Computed values

At the PET-OMat-S (machine-learned potential) level, PuCs2Br5Cl (Cm, No. 8) shows a polycrystalline shear modulus in the Voigt-Reuss-Hill approximation of 2.64 GPa, a Young's modulus (Voigt–Reuss–Hill average) of 7.05 GPa, a Γ-point frequency of the computational cell's topmost phonon branch of 253.9 1/cm, a mixing enthalpy with respect to P-3m1 Cs2PuCl6 and P-3m1 Cs2PuBr6 of 1.187 meV atom⁻¹, a Poisson's ratio from the Hill-averaged bulk and shear moduli of 0.334 and a longitudinal sound speed in the polycrystalline material of 1.563 km s⁻¹. At the DFT (PBEsol) level, Al3Rh2Ti (Pm, No. 6) shows a B0 of 152 GPa. According to r2SCAN meta-GGA, PdP2O6 (Pmna, No. 53) (+3% uniaxial strain along [100]) has a strain energy of 4.476 meV atom⁻¹ and an applied uniaxial stress (σ > 0 for tension) of 3.667 GPa. According to SevenNet-l3i5 (machine-learned potential), CuCo2SrO4 (P4/mmm, No. 123) has a B0 of 73 GPa. According to DFT (PBEsol), Nb2Ta2CN (Pm, No. 6) has a bulk resistivity at room temperature of 17.1 uOhm cm. At the r2SCAN meta-GGA level, IrPbRbH6 (P3m1, No. 156) (on the lattice of CsPbIrH6) (remark: without LO-TO splitting) shows a highest optical phonon frequency at Γ of 2047 1/cm. At the DFT (PBEsol) level, SnPb2S2Te (P-3m1, No. 164) shows a polycrystalline shear modulus in the Voigt-Reuss-Hill approximation of 30.91 GPa, a Young's modulus (Voigt–Reuss–Hill average) of 77.93 GPa, an elastic stiffness constant C11 of 93.82 GPa, an elastic stiffness constant C12 of 28.35 GPa, an elastic stiffness constant C13 of 42.02 GPa and an elastic stiffness constant C33 of 76.37 GPa. According to HSE06 hybrid DFT, NbLaCa2O6 (R3, No. 146) (at 8 GPa) has a calculated min. direct gap of 5.459 eV. According to DFT (PBEsol), Mg2TaHf (P4/mmm, No. 123) has a calculated band-gap energy of 0.00 eV. At the DFT (PBEsol) level, K2RbOCl (P4/mbm, No. 127) shows a B0 of 21 GPa. At the r2SCAN meta-GGA level, SrLiAs (P4/nmm, No. 129) (remark: without LO-TO splitting) shows a highest optical phonon frequency at Γ of 391 1/cm. At the r2SCAN meta-GGA level, AlTi3CN MAX phase (P-3m1, No. 164) shows a lattice parameter a of 3.035 angstrom, a c-axis lattice parameter of 18.48 angstrom, a ρ of 4.430 g cm⁻³ and a ⟨dNN⟩ of 2.210 angstrom. Experiment gives AlTi3CN (hexagonal, P63/mmc) a density of 4.5 g/cm³ (polycrystal, experimental density). At the HSE06 hybrid DFT level, half-Heusler IrNbGe (F-43m, No. 216) shows a calculated min. direct gap of 1.956 eV and a hole effective mass (harmonic mean over directions) of 0.614 m_e. At the HSE12s level, Pd2NiSn (P4/mmm) shows a density of states within about 0.2 eV of the Fermi energy of 0.260 states/eV per atom and a mean carrier speed at the Fermi energy of 3.509 10⁵ m/s. According to BEEF-vdW, KAsS2 (P-3m1, No. 164) has a Debye temperature derived from elastic moduli of 338.4 K. At the DFT (PBEsol) level, ZnIrNb (P-6m2, No. 187) shows a mean atomic volume of 14.9 Å3/atom.